Task: estimate the LDA+U result for RbCuS [I4/mmm] (started as I4/mmm).
Answer: calculated energy gap 1.62 eV

Q: What does PET-OMat-S+D3(BJ) (machine-learned potential) give for Mg2In2S2Se3 [P-3m1]?
A: The volume is 24.2 Å3/atom.

Q: What does PBEsol give for NaO2Cl [Cmcm]?
A: The calculated direct gap Eg,dir is 2.799 eV.

Task: estimate the optB88-vdW result for Ag2CuAsS4 [I-4].
Answer: volume 21.5 Å3/atom

Q: What does PBEsol+DMFT give for NbPt2S3Se3 [P3m1]?
A: The calculated energy gap is 0.00 eV.

Task: estimate the LDA result for CaY2Al9 [R-3m].
Answer: volume 19.1 Å3/atom

Q: What does HSE06+D3(BJ) give for Sn3S2Se4 [Cm] (+1% biaxial strain in the (001) plane)?
A: The calculated energy gap is 1.47 eV.

Task: estimate the mBEEF result for BaPdAlSi2 [I4mm].
Answer: enthalpy of formation -0.47 eV/atom

Q: What does r2SCAN give for Ti2Bi [I4/mmm] (+3% biaxial strain in the (100) plane, other dimensions held) (remark: without LO-TO splitting)?
A: The highest phonon wavenumber at q = 0 (without LO–TO splitting) is 259 cm⁻¹.

Q: What does r²SCAN+SOC give for ScTiP2 [P4/mmm]?
A: The average DOS within approximately ±0.2 eV of the Fermi level is 0.474 states/eV per atom and the Fermi-surface average of vF is 5.050 10⁵ m/s.

Task: estimate the PBEsol+DMFT result for Ca2Rh2Zn [Immm].
Answer: long-time d-shell moment in the paramagnet (maximum over sites) 0.060 μB, max. d-shell μ_inst 0.975 μB and QP mass enhancement 1.091

Q: What does WC give for SrAlZn2Ga [Imm2]?
A: The average DOS within approximately ±0.2 eV of the Fermi level is 0.343 states/eV per atom.